Computed values

Crystal	Symmetry	Case	Theory	Remark	net magnetization [Bohr magnetons per atom]	expt.
iron gallium aluminum boride (Fe4GaAlB4)	Cmmm	-	WC	-	0.47	-
intermetallic CoCu	P6_3/mmc	-0.8% uniaxial strain along [1-100]	DFT-PBEsol	-	0.77	-
cobalt germanide (CoGe)	Pm-3m	on the lattice of RuGe	DFT (LDA)	-	0.36	-
bismuth iron nickel oxide (Bi2Fe2Ni2O9)	P2_1/c	-	DFT-r2SCAN	-	0.00	-
Mn2PI	R-3m	-	DFT-PBE	not the ground state	1.34	-
CoCu3	Cmmm	+3% biaxial strain in the (001) plane	MS2	-	0.47	-
intermetallic CrNi3	R-3m	-3.6% biaxial strain in the (0001) plane	DFT-r2SCAN	-	0.40	-
intermetallic FePdPt2	Pmmm	+2.25% shear strain between [010] and [100]	LDA (VWN)	-	0.00	-
intermetallic Cu2CoAg	Pmmm	-	LAK	-	0.49	-
intermetallic CoNi	Fd-3m	-	r²SCAN+rVV10	-	1.26	CoNi (Fm-3m): saturation moment per atom = 1.2 μB (extrapolated to 0 K and infinite field, magnetic induction)
intermetallic MnCo2NiAl4	Cmmm	Cmmm order with 71% unlike pairs	revPBE	-	0.11	-
manganese iron phosphide (Mn3FeP4)	Pm	-0.75% biaxial strain in the (010) plane	DFT-PBE	-	0.58	-